Simulation summary

Compound  Symmetry  System  Method  Calculated band gap [eV]
cubic MnCo  Pm-3m  uniaxial ε_[001] = +4.5%, ε⊥ = 0  PBEsol+SOC  0.00
orthorhombic Y3Cu4Ge4  Immm  -  HISS  0.00